Computed values

| crystal | symmetry | functional | longitudinal wave speed cL in a polycrystal [km/s] | aggregate shear-wave velocity VS [km/s] | Debye temperature ΘD from the average sound velocity [K] |
|---|---|---|---|---|---|
| Al2CoLi | Fm-3m, no. 225 | MACE-MPA-0 (machine-learned potential) | 7.048 | 4.200 | 597.6 |